DFT results

HSE06 gives the (110) surface plane of ScPdCuSn (space group F$\bar{4}$3m) (4.5 Å thick layer) (remark: doubtful: it includes the strain energy of another functional's geometry) a surface energy of 1.3 J m⁻².
r²SCAN gives the (10$\bar{1}$0) surface plane of LaCu$_3$Ge$_2$ (space group P6$_3$/mmc) (3.5 Å thick layer) a surface energy of 1.3 J m⁻².